First-principles data

r²SCAN run on trigonal NaLuF4 (sodium lutetium tetrafluoride) (space group P-3) finished: formation energy = -3.9 eV per atom
HSE run on orthorhombic AgGaO2 (silver gallate) (space group Pna21) finished: computed electronic band gap = 1.9 eV; vs experimental value: band gap 2.1 eV (β)
r²SCAN run on monoclinic SmLuO2(O2) (space group Cm) finished: volume = 13 Å3/atom
phonons at Γ and the response to a field (r2SCAN) run on tetragonal AgZn2AlTe4 (space group I-42m), temperature: 900, bands: hse06, carriers: electrons, doping: 19 finished: static dielectric constant used in AMSET = 10.2, effective polar optical phonon energy ħω_po = 25 meV